Simulation summary

## α-cristobalite SiO2(101) surface with 4.9 single silanol groups per nm², C atom (in C4H12N2Sn; bonded to 3 H and N; C-N 1.44 Å) of the adsorbed product of the step O-Sn(NMe2)3* + H → O-Sn(NMe2)2* + HNMe2 (earlier: Sn(NMe2)4 binds at O-H and loses NMe2 as HNMe2), coverage 0.61 per nm²
r²SCAN+rVV10 results
remark: the product may have lower forms
shortest bond length C-H: 1.09 Å
longest bond length C-H: 1.10 Å
height above the adsorbate-free surface's top heavy atom: 3.8 Å

## thermal ALD of Ru on Ru(0001) from Ru(CH3)Cp(CO)2, then CH3CH2I, then H2, doses: 10 Pa for 2 s then 100 Pa for 10 s then 100 Pa for 10 s, with 5 s purges
a mean-field microkinetic model on optB88-vdW//rev-vdW-DF2 (worse than guessing on published processes) results
remark: this model missed its lab check; the model has no sink for the precursor's carbon, so any that stays limits growth; no growth of Ru, with solid C favoured; that may be false, as this functional puts deposition too far uphill
net Ru growth per cycle (200 °C): 0.00 atoms/nm²
net Ru growth per cycle (300 °C): 0.00 atoms/nm²

## freestanding (10-10)-oriented film of wurtzite GaN (P63mc, 6 cation layers thick), at +2% biaxial strain, bare
r²SCAN+rVV10 results
remark: the same calculation in HSE06 missed its lab check; the k-mesh can miss a band edge
ionisation energy (from the bulk band edge, mean of both faces): 5.94 eV

## the gas-phase protolysis SiH2Cl2 + CH3CH(CH3)OH → SiH2ClOCH(CH3)2 + HCl
ωB97X-D3(BJ) results
Si-Cl distance (reacting bond in the first reactant): 2.04 Å
Si-Cl Mayer bond order (reacting bond in the first reactant): 1.18
Hirshfeld charge on the Si in the first reactant: 0.35 e
H-O distance (reacting bond in the second reactant): 0.96 Å
H-O Mayer bond order (reacting bond in the second reactant): 0.98

## a-In–Ga–Zn–O with cation ratio In:Ga:Zn = 2:1:1, O atom (of a hydroxyl; neighbours Zn at 2.01 Å (which has 4 O), In at 2.22 Å (6 O), In at 2.37 Å (7 O); H at 0.967 Å; 0.97 Å from the defect) at interstitial H (charge +1; as a hydroxyl; nearest metals Zn at 2.3 Å, In at 2.6 Å, In at 2.7 Å, In at 2.9 Å and In at 2.9 Å)
HSE06 ΔSCF on r²SCAN geometries results
remark: a learned potential made the glass; without the cell's charged background, about 0.2 eV higher per unit of positive charge
core-level O 1s binding-energy shift (relative to its element's mean in the defect-free film): 1.78 eV

## loss of H⁻ from AlH2(PH3) on gas-phase electron attachment to leave neutral AlH(PH3)
B2GP-PLYP-D3(BJ)//ωB97X-D3(BJ) results
remark: not checked against measurements
thermochemical threshold energy at 0 K: 1.86 eV

## gaseous W(CO)(NH3), name: ammine(carbonyl)tungsten
PBE0-D3(BJ)//ωB97X-D3(BJ) results
remark: not checked against measurements
vertical ionization energy: 5.64 eV
adiabatic ionization energy: 5.63 eV
vertical electron affinity: 0.62 eV
adiabatic electron affinity: 0.81 eV

## slab model of the orthorhombic Pca21 ZrO2 (010) surface (free-standing, 6 cation layers), polar axis c, with 2 HF taken up on each face per 27 Å² cell
r²SCAN+rVV10 results
remark: not checked against measurements; sensitive to the arrangement of H
spacing between cation layers 1 and 2 (counted from the face with the higher vacuum level): 2.485 Å
spacing between cation layers 2 and 3 (counted from the face with the higher vacuum level): 2.680 Å
spacing between cation layers 3 and 4 (counted from the face with the higher vacuum level): 2.392 Å
spacing between cation layers 4 and 5 (counted from the face with the higher vacuum level): 2.675 Å
spacing between cation layers 5 and 6 (counted from the face with the higher vacuum level): 2.499 Å

## amorphous In-Ga-Zn oxide (In:Ga:Zn = 3:1:1), In atom (neighbours O at 2.11, 2.13, 2.15 and 2.21 Å; nearest metal Zn at 2.98 Å; 2.12 Å from the defect) at an O vacancy (charge +1; the missing O was bonded to 3 In; nearest metals In at 1.9 Å, In at 2.1 Å, In at 2.7 Å, Zn at 3.2 Å and In at 3.6 Å)
LAK on r²SCAN geometries results
remark: a learned potential made the glass; this form is never the stable one in HSE06
net s spin on the atom (in its PAW sphere): 0.055 electrons
net p spin on the atom (in its PAW sphere): 0.074 electrons
net d spin on the atom (in its PAW sphere): 0.007 electrons

## the reaction Mo(NH2)F4* → MoF4* + NH2* on Mo/N-terminated β-Mo2N(001)
harmonic transition-state theory on optB88-vdW//rev-vdW-DF2 results
remark: the same calculation in rev-vdW-DF2 missed its lab check on barriers; the program warned about an electronic state
log10 of the forward rate constant in s⁻¹ (200 °C): 3.1
log10 of the forward rate constant in s⁻¹ (300 °C): 4.8
log10 of the forward rate constant in s⁻¹ (400 °C): 6.1
log10 of the backward rate constant in s⁻¹ (300 °C, per site at unit coverages): 5.5

## P63mc ZnO containing 1.2×10²¹ cm⁻³ of H_O substitutional defects (2.78% of O sites), periodic array of neutral dopants, at the undoped r2SCAN lattice, a competing form, site symmetry m
r2SCAN meta-GGA results
remark: not checked against measurements
energy relative to the preferred form with site symmetry 3m: 0.00 eV
mean nearest-neighbor distance of H: 2.034 Å
shortest nearest-neighbor distance of H: 1.936 Å
longest nearest-neighbor distance of H: 2.297 Å
displacement of H from the lattice site: 0.11 Å

## reaction CH2CCH* + O* → CH2CC* + OH* on the Ir(211) surface
harmonic transition-state theory on RPBE//rev-vdW-DF2 results
log10 of the forward rate constant in s⁻¹ (200 °C, per site at unit coverages): -4.9
log10 of the forward rate constant in s⁻¹ (300 °C, per site at unit coverages): -1.8
log10 of the forward rate constant in s⁻¹ (400 °C, per site at unit coverages): 0.5
log10 of the backward rate constant in s⁻¹ (300 °C, per site at unit coverages): -3.8